Calculated properties

At the r²SCAN+rVV10 level, monoclinic CoGe(100) on a cubic InP(110) substrate (remark: this method failed a lab check: work of separation) shows a work of separation W_sep of 1.67 J/m2.
According to r²SCAN+rVV10, Pm-3m BaNbO3(110) on F-43m SiGe(110) (remark: this method failed a lab check: work of separation) has a work of separation W_sep of 1.80 J/m2.
According to r²SCAN+rVV10, P4/mbm Nb3Si2(110) on I-42d AgGaS2(101) (remark: this method failed a lab check: work of separation) has a work of separation W_sep of 2.48 J/m2.
According to r²SCAN+rVV10, body-centered cubic Mo(110) on an orthorhombic FeAl₃Si₂(110) substrate has a work of separation W_sep of 3.87 J/m2, a minimum interfacial distance of 2.47 Å and a ΔΦ (Mo relative to FeAl₃Si₂) of 0.26 eV.
According to r²SCAN+rVV10, the K(110)/LaB₆(111) interface has a work of separation W_sep of 0.77 J/m2, a work of adhesion (limited to the metal's work of cohesion) of 0.26 J/m2, a contact angle of 0 deg and an interfacial distance of 2.47 Å.
According to r²SCAN+rVV10, cubic LiZn(100) on a cubic CdTe(100) substrate (remark: this method failed a lab check: work of separation) has a work of separation W_sep of 1.33 J/m2.
According to r²SCAN+rVV10, hexagonal WN(0001) on a trigonal SiO₂(011̄1) substrate (remark: this method failed a lab check: work of separation) has a work of separation W_sep of 2.01 J/m2.
According to r²SCAN+rVV10, I4/mmm Bi2O2Te(101) on Fm-3m CdF2(111) has a work of separation W_sep of 0.40 J/m2, a minimum interfacial distance of 2.73 Å and an interface dipole Δ of -0.84 eV.